| Crystal | Case | Functional | Remark | log10 of the site-normalized net reaction rate in s⁻¹ at 150 °C, with competing channels neglected | log10 of the site-normalized net reaction rate in s⁻¹ at 250 °C, with competing channels neglected | log10 of the site-normalized net reaction rate in s⁻¹ at 350 °C, with competing channels neglected |
|---|---|---|---|---|---|---|
| clean W(110) | reaction [C4H9S]* + HfCl4 → Cl* + [C4H9S]HfCl3* at a full inhibitor layer of butanethiol (bound by BuSH → C4H9S* + ½ H2; 6.1 per nm²), less one molecule per cell,, lateral cell area 1.48 nm², under 10 Pa of gas | transition-state theory on optB88-vdW//r2SCAN+rVV10 | not checked against measurements; from a constrained structure, not a true saddle; the product can fall back, so it assumes a further step that takes 1 s; the reference layer relaxed to a lower form; the top may be a constrained point on the way into the layer; with estimated vibrations | -3.4 | -5.4 | -6.8 |